Simulation summary

Calculations on the (010) surface plane of In2Ga2AlAs5 [Cm] (4.1 Å film) with DFT (LDA) yield a valence band maximum below the vacuum level of 5.43 eV.
With DFT (LDA), we obtain for a two-dimensional crystal of InS [C2/m] (2 layers) a valence band maximum below the vacuum level of 6.01 eV.